First-principles data

* monoclinic Na3HgF7 (Cm, No. 8): hybrid DFT (HSE06) (remark: with a line 84% as strong at 421 cm⁻¹) HSE06-calculated position of the strongest infrared absorption line 463 cm⁻¹
* hexagonal titanium arsenide (P63/mmc, No. 194): r2SCAN+rVV10 magnetization M 0.00 μB per atom
* monoclinic Li4Mn3O8 (C2/m, No. 12): r2SCAN+U calculated lowest direct bandgap 2.03 eV
* hexagonal NbBe2 (P63/mmc, No. 194), (11-20) surface plane: r2SCAN+rVV10 surface energy γ 2.86 J/m^2
* triclinic Nb2Te9 (P-1, No. 2): phonons at Γ and the response to a field (r2SCAN+rVV10) εs (AMSET input) 17.7, effective PO phonon energy ħω_PO 9 meV
* orthorhombic AuGeTe (Pmn21, No. 31): the Boltzmann equation for a metal (r2SCAN, scaled by Ziman's formula, with PBEsol's spin-orbit correction) Ziman resistivity ρe-ph at T = 77 K (r²SCAN plus SOC correction, if any) 8.78 μΩ cm
* cubic magnesia (F-43m, No. 216): r2SCAN+rVV10 ΔEf -2.85 eV/atom; vs observed: MgO (periclase, Fm-3m): formation enthalpy = -143.84 kcal/mol
* double perovskite Sr2LuBiO6: r2SCAN+rVV10 ΔEf -2.75 eV/atom